| crystal | system | method | remark | Arrhenius desorption activation energy of the intact molecule at 250 °C [eV] | log10(k_des/s⁻¹) for molecular desorption at 150 °C | log10(k_des/s⁻¹) for molecular desorption at 250 °C | log10(k_des/s⁻¹) for molecular desorption at 350 °C | log10(k_des/s⁻¹) for molecular desorption at 450 °C |
|---|---|---|---|---|---|---|---|---|
| methylated amorphous SiO2 (a model of SiOCH), with 2.8 Si-CH3 and 1.4 OH per nm² | benzotriazole adsorbed, 1.45 nm² cell | transition-state theory on ωB97M-V//r2SCAN+rVV10 | not checked against measurements; one patch of a glass that a learned potential made; the slab may have a lower form | 0.84 | 7.7 | 9.6 | 10.9 | 11.8 |